Calculated properties

Q: What does r2SCAN+rVV10 give for an Au adatom on Ir(100)?
A: The nearest-neighbour distance to Ir at the preferred adsorption site is 2.71 angstrom, the adatom z coordinate at its ground-state site, with the clean surface's topmost atom at z = 0 is 1.88 angstrom, the Bader partial charge at the energetically preferred site is -0.11 e and the Hirshfeld spin moment (absolute value) of the adsorbed atom at its global-minimum adsorption site is 0.00 μB.